DFT results

- CuGaAl (P4/nmm): PBEsol lowest ω_opt(Γ) (< 0 if imaginary) 114.2 1/cm
- VW₂Ge₃Si₃ (I4mm): MACE-MPA-0 (machine-learned potential) lowest ω_opt(Γ) (< 0 if imaginary) 78.36 1/cm
- HfTiNi₂Si₂ (R3m): MACE-MPA-0 (machine-learned potential) lowest ω_opt(Γ) (< 0 if imaginary) 118.6 1/cm
- AuInBi (R3̄m): PBEsol lowest ω_opt(Γ) (< 0 if imaginary) 36.47 1/cm
- Ag2PbBr4 (C2/m): PBEsol lowest ω_opt(Γ) (< 0 if imaginary) 12.06 1/cm
- Sc₃Cu₂Al (P4/mmm): PET-OMat-S (machine-learned potential) lowest ω_opt(Γ) (< 0 if imaginary) 95.79 1/cm
- NbW₃Mo₂ (P4/mmm): PET-OMat-S (machine-learned potential) lowest ω_opt(Γ) (< 0 if imaginary) 93.38 1/cm
- Zr₄AsN₂S (P6̄m2): PET-OMat-S (machine-learned potential) lowest ω_opt(Γ) (< 0 if imaginary) 100.6 1/cm
- MgPt2Zn2Ga2 (R-3m): SevenNet-0 (machine-learned potential) lowest ω_opt(Γ) (< 0 if imaginary) 32.55 1/cm
- SrCo₂Ga₂ (P4/nmm): MACE-MPA-0 (machine-learned potential) lowest ω_opt(Γ) (< 0 if imaginary) 67.58 1/cm
- HgZn₂Te₃ (Cc): Stillinger-Weber (force field) lowest ω_opt(Γ) (< 0 if imaginary) 48.68 1/cm
- AgZn₂Ga (P4/mmm): MACE-MPA-0 (machine-learned potential) lowest ω_opt(Γ) (< 0 if imaginary) 70.42 1/cm
- V₂Co₂Zn (P4/mbm): PBEsol lowest ω_opt(Γ) (< 0 if imaginary) 108.4 1/cm
- Pd₇InGe₂ (I4/mmm): PET-OMAD-S (machine-learned potential) lowest ω_opt(Γ) (< 0 if imaginary) 71.45 1/cm
- NiTa₂S₆ (C2/m): rVV10 lowest ω_opt(Γ) (< 0 if imaginary) 61.07 1/cm
- HgZn2Se3 (Cc): PBEsol lowest ω_opt(Γ) (< 0 if imaginary) 30.06 1/cm
- InGaSe₂ (Pmma): rVV10 lowest ω_opt(Γ) (< 0 if imaginary) 13.76 1/cm
- Ti₃Rh (Cmcm): PBEsol lowest ω_opt(Γ) (< 0 if imaginary) 136.3 1/cm
- Zr₄C₂TeSe (P6̄m2): PBEsol lowest ω_opt(Γ) (< 0 if imaginary) 98.03 1/cm
- BaCaPb (P4/nmm): rev-vdW-DF2 lowest ω_opt(Γ) (< 0 if imaginary) 41.58 1/cm
- Sc₂NiAs (Amm2): PBEsol lowest ω_opt(Γ) (< 0 if imaginary) 131.9 1/cm
- Sr₂SnS₃ (C2/c): PBEsol lowest ω_opt(Γ) (< 0 if imaginary) 18.53 1/cm
- LaSbO₄ (C2/c): SevenNet-0 (machine-learned potential) lowest ω_opt(Γ) (< 0 if imaginary) 90.21 1/cm
- WMo₂Ge₄Si₂ (Fmm2): MACE-MPA-0 (machine-learned potential) lowest ω_opt(Γ) (< 0 if imaginary) 98.90 1/cm
- SrMoF₆ (Fm3̄m): MACE-MPA-0 (machine-learned potential) lowest ω_opt(Γ) (< 0 if imaginary) 24.12 1/cm
- Ag5Cu4 (Fmm2): PBEsol lowest ω_opt(Γ) (< 0 if imaginary) 75.78 1/cm
- Ni₆Zn₂Ge (P6̄2m): PET-OMat-S (machine-learned potential) lowest ω_opt(Γ) (< 0 if imaginary) 55.67 1/cm
- LaIrRhSb₂ (P4/nmm): SevenNet-l3i5 (machine-learned potential) lowest ω_opt(Γ) (< 0 if imaginary) 19.81 1/cm
- Hf₃Pd₂In₃ (P6̄2m): SevenNet-0 (machine-learned potential) lowest ω_opt(Γ) (< 0 if imaginary) 57.20 1/cm
- Cs₂Cd₂SPo₂ (C2/m): PET-MAD-S 1.6 (machine-learned potential) lowest ω_opt(Γ) (< 0 if imaginary) 30.31 1/cm
- AuAg₂S₂ (I4/mmm): MACE-MPA-0 (machine-learned potential) lowest ω_opt(Γ) (< 0 if imaginary) 15.14 1/cm
- SnGeSSe3 (P21/m): MACE-MPA-0+D3(BJ) (machine-learned potential) lowest ω_opt(Γ) (< 0 if imaginary) 40.47 1/cm